DFT results

ωB97M-V//ωB97X-D3(BJ) run on gas-phase ion-pair formation e⁻ + SeMe(NCO) → SeMe⁺ + NCO⁻ + e⁻ (remark: not checked against measurements) finished: thermochemical threshold energy at 0 K = 7.92 eV
PBEsol (partly with r²SCAN force constants) + T-matrix and Boltzmann transport run on zincblende silicon carbide, substitutional niobium on the silicon site, charge +1, no free-carrier scattering, 1e20 defects/cm³ (remark: the same calculation in r2SCAN missed its lab check on dopants that give free carriers; the defect's scattering is probably a little low; from a small supercell, whose images affect the defect strongly) finished: mean phonon-defect scattering rate from the force-constant change alone (2 THz) = 0.24 ns⁻¹, mean phonon-defect scattering rate from the force-constant change alone (3 THz) = 1.3 ns⁻¹, mean phonon-defect scattering rate from the force-constant change alone (4 THz) = 4.4 ns⁻¹, mean phonon-defect scattering rate from the force-constant change alone (6 THz) = 32 ns⁻¹, mean phonon-defect scattering rate from the force-constant change alone (8 THz) = 90 ns⁻¹, mean phonon-defect scattering rate from the force-constant change alone (12 THz) = 33 ns⁻¹
CCSD(T)//ωB97X-D3(BJ) run on gaseous SH, name: sulfanyl radical finished: adiabatic electron affinity = 2.25 eV
harmonic transition-state theory on rev-vdW-DF2 run on the reaction cyclo[C(CH2CH3)(SiCl3)CHCHCHCH]* → cyclo[C(CH2CH3)(SiCl2)CHCHCHCH]* + Cl* on Ni/Si-terminated NiSi(111) (remark: this method missed its lab check on barriers) finished: log10 of the forward rate constant in s⁻¹ (200 °C) = -0.3, log10 of the forward rate constant in s⁻¹ (300 °C) = 2.1, log10 of the forward rate constant in s⁻¹ (400 °C) = 3.7, log10 of the backward rate constant in s⁻¹ (300 °C, per site at unit coverages) = -9.9, log10 of the reaction probability per collision from the gas (300 °C) = -2.7
transition-state theory with Eckart tunneling on PW6B95-D3(BJ)//ωB97X-D3(BJ) run on the gas-phase ligand exchange RhCp(CO)2 + AlH3 → RhH(CO)2 + AlH2Cp (remark: not checked against measurements; in ωB97M-V at 300 °C it's limited by the products' separation, so only an upper bound; part of the path wasn't followed, so the barrier may be higher; overstated, as the saddle lies below the reactants) finished: log10 of the rate constant in cm³ molecule⁻¹ s⁻¹ (100 °C, high-pressure limit) = -18.7, log10 of the rate constant in cm³ molecule⁻¹ s⁻¹ (200 °C, high-pressure limit) = -16.2, log10 of the rate constant in cm³ molecule⁻¹ s⁻¹ (300 °C, high-pressure limit) = -14.8, log10 of the rate constant in cm³ molecule⁻¹ s⁻¹ (400 °C, high-pressure limit) = -14.4
r2SCAN run on Sr-substituted polar orthorhombic ZrO2 with Sr on 3.12% of cation sites and 1.56% of the O sites vacant to compensate it, (001) film at -1% biaxial strain, one quasi-random Zr31SrO63 cell, uniform polarization reversal with the polar and spacer layers swapping roles (remark: not checked against measurements) finished: switching barrier = 47.5 meV per formula unit, energy of the reversed state relative to the start, with the dopants left in place = 23.4 meV per formula unit, spontaneous polarization (half the charge switched along c) = 50.3 μC/cm²
PBEsol run on Hf0.5Zr0.5O2:Ce (12.5 cat%) in the monoclinic P21/c phase, clamped to the polar phase's (001) plane at -2% biaxial strain, in its own lowest orientation, one quasi-random Hf14Zr14Ce4O64 cell (remark: not checked against measurements; the monoclinic phase is strongly distorted) finished: mean static permittivity (at fixed strain) = 21.5, static permittivity normal to the film (at fixed strain, with its long axis along the film's normal and its twofold axis in the film's plane) = 19.5, mean optical permittivity = 5.43, lowest principal static permittivity (at fixed strain) = 19.3, middle principal static permittivity (at fixed strain) = 20.1, highest principal static permittivity (at fixed strain) = 24.9
rev-vdW-DF2//r²SCAN+rVV10 run on otherwise bare Si(001)-2×1 surface with rebonded SB-type steps, reaction H* + H* → H2(g) (recombinative desorption) at the two atoms of the upper terrace's last dimer (Ge-H and Ge-H), 4.73 nm² cell (remark: r2SCAN+rVV10 missed its lab check on barriers; the steps were kept buckled, though a level form with spins is lower in some methods) finished: activation barrier = 1.63 eV
ωB97X-D3(BJ) run on gaseous MoH2F⁺, quintet, rearranged, cation of: fluorodihydridomolybdenum finished: zero-point energy = 0.435 eV
r2SCAN run on calcium- and titanium-codoped wurtzite AlN, with 16.7% and 16.7% of cation sites occupied, respectively, (0001) film at 0% biaxial strain, one quasi-random Al32Ca8Ti8N48 cell (remark: not checked against measurements) finished: lattice constant a = 3.254 Å, lattice constant c = 5.110 Å
transition-state theory with Eckart tunneling on r²SCAN-D4//ωB97X-D3(BJ) run on gas-phase reaction Si(CH3)3(N(CH3)2) + Si(NH2)(OSiH3)3 → Si(CH3)3(NH2) + Si(OSiH3)3(N(CH3)2), second reactant: a molecular model of an amino group on oxide; surface modeled: silicon oxynitride (remark: not checked against measurements; part of the path wasn't followed, so the barrier may be higher) finished: log10 of the rate constant in cm³ molecule⁻¹ s⁻¹ (100 °C, high-pressure limit) = -32.1, log10 of the rate constant in cm³ molecule⁻¹ s⁻¹ (200 °C, high-pressure limit) = -29.4, log10 of the rate constant in cm³ molecule⁻¹ s⁻¹ (300 °C, high-pressure limit) = -27.7, log10 of the rate constant in cm³ molecule⁻¹ s⁻¹ (400 °C, high-pressure limit) = -26.4
PBEsol at r²SCAN's lattice run on monoclinic hafnium oxide, nitrogen in an interstitial position, charge +2, C1 symmetry finished: mean distance from N to 2 O neighbours (for the defect's N) = 1.369 Å
HSE06 run on monoclinic HfO2, space group P21/c, doped with gadolinium (12.5% of cation sites) and containing 3.12% compensating oxygen vacancies, stress-free, one quasi-random Hf28Gd4O62 cell finished: mean static permittivity (at fixed strain) = 17.1, lowest principal static permittivity (at fixed strain) = 15.0, middle principal static permittivity (at fixed strain) = 17.4, highest principal static permittivity (at fixed strain) = 18.9
scalar-relativistic ωB97M-V run on an isolated pair of neutral Al and Cs atoms, lowest electronic state found, relative to the separate atoms (remark: not checked against measurements) finished: interaction energy (0.25 Å apart) = 7568.6 eV, interaction energy (0.3 Å apart) = 5047.4 eV, interaction energy (0.35 Å apart) = 3480.5 eV, interaction energy (0.4 Å apart) = 2451.3 eV, interaction energy (0.45 Å apart) = 1778.5 eV, interaction energy (0.5 Å apart) = 1327.9 eV
rev-vdW-DF2//r²SCAN+rVV10 run on Si(110), with one H on each top Si atom, etch step (*Si)(*SiH)2SiH + HF(g) → (*SiH)2SiHF + *SiH (HF breaking the Si-Si back bond), 1.25 nm² cell (remark: r2SCAN+rVV10 missed its lab check on barriers) finished: activation barrier (from the adsorbed state) = 1.75 eV, transition-state energy (relative to the separated reactants) = 1.62 eV, reverse barrier = 2.20 eV
r²SCAN+rVV10 run on SiH2Cl2 adsorbed on bare CoSi2(111), ending in a Si-Co-Si trilayer, coverage 0.91 per nm², intact (remark: at best metastable, as a reacted form is lower in r2SCAN+rVV10) finished: shortest nonbonded distance from adsorbate Cl to surface Si = 3.76 Å, largest change in Si-Cl bond length on adsorption = 0.004 Å, largest change in Si-H bond length on adsorption = 0.003 Å
optB88-vdW on rev-vdW-DF2 geometries run on clean Ru(0001), ordered monolayer of the amine C12H27N (R-NH2 → RNH2*, R = dodecyl), 4.54 molecules per nm², 2 per cell (remark: not checked against measurements) finished: reaction energy per molecule (from the uncoated surface and the gas, negative if favourable) = -2.37 eV
r²SCAN+rVV10 run on vacuum-separated HfO2 (101) slab containing 6 cation planes and constructed from the tetragonal structure (space group P42/nmc), indexed on a 3.6 × 3.6 × 5.2 Å cell, bare, doped with 1 Al for Hf and 1 F for O per 45 Å² cell, dopants in the outermost cation layer (remark: this method missed its lab check; the doped film is only metastable; the doped film is only metastable with the dopants in the middle) finished: segregation energy from the film's middle (negative if favorable) = -1.035 eV per Al
ωB97M-V//ωB97X-D3(BJ) run on gas-phase dissociation WF5(NHMe)⁺ → WF5 + NHMe⁺ (rearranged) (remark: not checked against measurements; the ion is at best metastable) finished: dissociation energy at 0 K = -0.52 eV
ωB97M-V with measured sublimation enthalpies and rev-vdW-DF2's formation energy of the solid run on the reaction TaCp(CO)4(g) + 2 SiCl4(g) + 13/2 H2(g) → TaSi2(s) + 5/2 C2H4(g) + 4 CO(g) + 8 HCl(g) (remark: this method missed its lab check) finished: reaction enthalpy at 298 K = 6.67 eV
r²SCAN ΔSCF on r²SCAN+rVV10 geometries run on clean Ir(111), Si atom (bonded to 2 F, and to 2 Ir of the surface) of intact adsorbed SiF2, coverage 0.98 per nm² (remark: its lab check passed, but had no case like this) finished: core-level Si 2p3/2 binding energy (from the Fermi level, calibrated to one measured line) = 100.60 eV
ωB97X-D3(BJ) run on gaseous SiCl2(AsH3)⁻, doublet, in loosely held pieces, anion of: (arsine)dichlorosilicon finished: Hirshfeld charge on the Si atom = -0.18 e, Hirshfeld charge on each Cl atom = -0.33 e, Hirshfeld spin population on the Si atom = 0.69, Hirshfeld spin population on each Cl atom = 0.08
a mean-field microkinetic model on rev-vdW-DF2 (worse than guessing on published processes) run on thermal Rh ALD on Rh(111) (Rh(acac)3 + CH3OH), doses: 10 Pa for 2 s then 100 Pa for 10 s, with 5 s purges, acac: acetylacetonate (remark: this model missed its lab check; the model has no sink for the precursor's carbon, so any that stays limits growth; no growth of Rh, with solid C favoured; that may be false, as this functional puts deposition too far uphill) finished: net Rh growth per cycle (100 °C) = 0.00 atoms/nm², net Rh growth per cycle (200 °C) = 0.00 atoms/nm², net Rh growth per cycle (300 °C) = 0.00 atoms/nm², net Rh growth per cycle (400 °C) = 0.00 atoms/nm²
HSE06-D3(BJ) on r²SCAN+rVV10 geometries run on PtSe2 (top)/ZrS2 (bottom) bilayer with antiparallel alignment and AbC BaC stacking, sites lettered from the bottom, anions in capitals, strained to a common lattice (remark: not checked against measurements; sensitive to the layer spacing, which this method didn't relax) finished: energy relative to AbC AcB stacking = 18.28 meV per unit cell